First-principles data

## ZrTi2Zn3 in P4/mmm
r2SCAN results
bulk modulus: 114 GPa